Q: What does r2SCAN ΔSCF on r2SCAN+rVV10 geometries give for a surface Al atom (bonded to 5 O; 1.4 Å below the adsorbate-free surface's top heavy atom) beside reacted Ta(NMe2)5 (split into C8H24N4Ta (on Al and O) and C2H6N (on Al)) on bare α-Al2O3(0001) (coverage 0.73 per nm²) (remark: its lab check passed, but had no case like this; other products may be lower)?
A: The Al 2p3/2 binding energy shift relative to the substrate peak is -0.08 eV, the initial-state component of the Al 2p3/2 binding energy shift with respect to the substrate line is -0.14 eV and the final-state contribution to the Al 2p3/2 core-level shift relative to the substrate peak is 0.06 eV.